First-principles data

[PBEsol] AgSn [R-3m]: volume per atom = 21 Å^3/atom
[SevenNet-0 (machine-learned potential)] Sc2InGaO6 [R3], -2% uniaxial strain along [0001]: volume per atom = 12 Å^3/atom